Simulation summary

* RbGaSi7Te12 in P1, temperature: 300: r²SCAN lattice contribution to the c-axis thermal conductivity at 300 K from Boltzmann transport theory at the r2SCAN level 0.22 W m⁻¹ K⁻¹